amorphous-phase Ga2O3, reaction Ga-O + H2 → Ga-H + H-O of one molecule with one Ga-O bond, product state for one 1.79 Å Ga–O bond chosen for a low-energy transition state, attacked Ga bonded to 4 O, leaving O bonded to 2 Ga with a bond angle of 103° | r2SCAN+rVV10 (remark: a learned potential made the glass; other bonds change too; reducing the cations instead may be far more favourable) | distance from the attacked Ga to the leaving O 2.90 Å | distance from the attacked Ga to the molecule's attacking H 1.55 Å | distance from the molecule's attacking H to the transferred H 2.85 Å | distance from the leaving O to the transferred H 0.98 Å
Hf-substituted Zn0.67Mg0.33O in the rocksalt structure (cation-site occupancy: 4.17% Hf, 4.17% compensating vacancies), cell and ions relaxed to zero stress, single Zn28Mg16Hf2O48 SQS cell | PBEsol (remark: the same calculation in r2SCAN+rVV10 missed its lab check) | energy relative to the wurtzite phase 12.8 meV per formula unit
a shorted capacitor of polar (Pca21) Hf0.5Zr0.5O2 (111) between Pt(111) electrodes, 8 cation planes thick, ordered alloy, fcc Pt strained to fit the film, abrupt single-domain model, polarization counted from cubic fluorite | TASK on r2SCAN+rVV10 geometries (remark: the same calculation in HSE06 missed its lab check; an electrode reconstructed) | electron barrier (interface that the polarization points away from) 2.89 eV | electron barrier (interface that the polarization points toward) 2.85 eV | hole barrier (interface that the polarization points away from) 2.42 eV | hole barrier (interface that the polarization points toward) 2.47 eV
Hf(CH2)(CH3)Cp2 adsorbed on Si-terminated HfSi(210) (axes b < c < a) | rev-vdW-DF2 | net Bader charge on the adsorbate -0.94 e | work function change on adsorption (one adsorbate per 2.14 nm²) -0.76 eV | highest harmonic wavenumber of the adsorbate 3154 cm-1
amorphous In-Ga oxide (In:Ga = 2:1), O atom (neighbours Ga at 1.95 Å (which has 5 O), In at 2.11 Å (6 O), In at 2.22 Å (6 O), In at 2.26 Å (6 O); 2.74 Å from the defect) at interstitial H (charge -1; as H on metal; nearest metals In at 1.9 Å, In at 1.9 Å, Ga at 2.6 Å, In at 3.2 Å and Ga at 3.3 Å) | HSE06 ΔSCF on r2SCAN geometries (remark: not checked against measurements; a learned potential made the glass; usually not the lowest form at this charge; includes a lasting rearrangement of the glass; without the cell's charged background, about 0.2 eV higher per unit of positive charge) | core-level O 1s binding-energy shift (relative to its element's mean in the defect-free film) -0.67 eV
amorphous oxide with a metal composition of In:Ga:Zn = 3:1:1, O atom (bonded to 3 In and 1 Zn; 3.36 Å from the defect) at an O vacancy (charge +2; the missing O was bonded to 2 In and 1 Ga; nearest metals Ga at 2.1 Å, In at 2.2 Å, In at 2.3 Å, In at 3.1 Å and Zn at 3.4 Å) | HSE06 on r2SCAN geometries (remark: such values missed their lab check; a learned potential made the glass; the sign means little, as η is near 1) | quadrupole coupling C_Q of ¹⁷O -3.29 MHz
GaP (F-43m) with a substitutional silicon concentration of 1.5×10²¹ cm⁻³ (6.25% of the gallium sublattice), neutral dopants on a regular lattice, r2SCAN cell of the dopant-free crystal, SOC off | TASK on r2SCAN geometries (remark: not checked against measurements) | band velocity relative to the undoped band's (corrected for the array's band folding, at the Fermi surface) 0.99 | spectral weight kept by the unfolded band (at the Fermi surface) 88 % | share of the band on Si (at the Fermi surface) 6.3 % | share of the band on the replaced atom before doping (at the Fermi surface) 3.7 %
clean C54-TiSi2(001) slab, surface Si atom (bonded to 2 Si and 4 Ti, and to Si of the adsorbate; 0.1 Å above the adsorbate-free surface's top heavy atom; one of 2 alike) beside intact adsorbed SiF2, surface coverage 0.64 nm⁻² | r2SCAN ΔSCF on r2SCAN+rVV10 geometries (remark: its lab check passed, but had no case like this; the thin slab distorts; the surface is metastable, as it has a lower form; a bond of the surface opens) | core-level Si 2p3/2 binding energy (from the Fermi level, calibrated to one measured line) 99.04 eV | core-level Si 2p3/2 binding-energy shift (relative to the substrate's own line) 0.07 eV | initial-state part of the Si 2p3/2 shift (relative to the substrate's own line) 0.09 eV | final-state (screening) part of the Si 2p3/2 shift (relative to the substrate's own line) -0.02 eV